We ran DFT (PBEsol) on the (001) surface of Pd6Al5 [Immm] (6.4 Å film) (remark: doubtful) and found that its density of states within about 0.2 eV of the Fermi level is 0.400 states/eV per atom.
We ran DFT (PBEsol) on a (0001) film of Ni2Sn3 (about 12 Å thick, with Al for the outermost Sn) (remark: doubtful) and found that its density of states within about 0.2 eV of the Fermi level is 0.473 states/eV per atom.
We ran DFT (PBEsol) on a slab cut parallel to the (111) plane of Ti₆Al₂C (roughly 14 angstroms thick, using the ordered phase's crystallographic axes, outermost aluminum atoms replaced by cadmium) and found that its density of states within about 0.2 eV of the Fermi level is 1.237 states/eV per atom, its spin polarisation near the Fermi level is -1.57 % and its largest spin moment on one atom is 0.323 μB.
When a (311)-oriented surface of L12 PtNi₃ [Pm3̄m] (slab thickness = 6.5 Å) is calculated with HISS, the density of states within about 0.2 eV of the Fermi level is 0.245 states/eV per atom, the spin polarisation near the Fermi level is -4.82 % and the largest spin moment on one atom is 1.114 μB.
When a (110)-oriented surface of Sc₂RuCo [Fm3̄m] (slab thickness = 4.4 Å) is calculated with AM05, the density of states within about 0.2 eV of the Fermi level is 1.563 states/eV per atom, the spin polarisation near the Fermi level is -57.23 % and the largest spin moment on one atom is 0.755 μB.
We ran HSEsol+SOC on a slab cut parallel to the (100) plane of Hf₅In₂ (film thickness ~13 Å, {211}-oriented with respect to the parent cubic axes) and found that its density of states within about 0.2 eV of the Fermi level is 0.780 states/eV per atom.
When a (101)-oriented surface of VMo₄Ge₃ [I4/mcm] (slab thickness = 4.3 Å) is calculated with DFT (PBEsol), the density of states within about 0.2 eV of the Fermi level is 0.588 states/eV per atom.
We ran DFT (PBEsol) on the (11-20) surface of Co3Ag3Cu [R3m] (5.3 Å film) and found that its density of states within about 0.2 eV of the Fermi level is 0.822 states/eV per atom, its spin polarisation near the Fermi level is -54.38 % and its largest spin moment on one atom is 1.862 μB.
We ran r2SCAN+D3(BJ) on a (001)-oriented surface of ScNbB₃ [Cmcm] (slab thickness = 7.8 Å) and found that its density of states within about 0.2 eV of the Fermi level is 0.434 states/eV per atom.
When Hf₅C₄N [C2/m] is calculated with HISS, the density of states within about 0.2 eV of the Fermi level is 0.112 states/eV per atom.
When a 2D sheet of TaSn₂S₆ [C2/m] (1 monolayer) is calculated with BEEF-vdW, the density of states within about 0.2 eV of the Fermi level is 0.184 states/eV per atom.
When the (0001) surface of CrPt3 [P63/mmc] (11.2 Å film) is calculated with DFT (PBEsol), the density of states within about 0.2 eV of the Fermi level is 1.441 states/eV per atom, the spin polarisation near the Fermi level is 43.66 % and the largest spin moment on one atom is 2.979 μB.
We ran r2SCAN+D3(BJ) on a (101̄1)-oriented surface of La₄Ga₂Al [R3̄m] (slab thickness = 4.4 Å) and found that its density of states within about 0.2 eV of the Fermi level is 1.143 states/eV per atom.
We ran r2SCAN+rVV10 on a (101̄0)-oriented surface of Nb₄V₂C₃ [P31m] (slab thickness = 18.2 Å) and found that its density of states within about 0.2 eV of the Fermi level is 0.535 states/eV per atom.
When a (101̄0)-oriented surface of La₃FeAl₃Si₂ [P6̄2m] (slab thickness = 12.2 Å) is calculated with DFT-LDA, the density of states within about 0.2 eV of the Fermi level is 0.402 states/eV per atom.
When a (101̄0)-oriented surface of MgPdGa [P6̄2m] (slab thickness = 21.3 Å) is calculated with DFT (r2SCAN), the density of states within about 0.2 eV of the Fermi level is 0.325 states/eV per atom.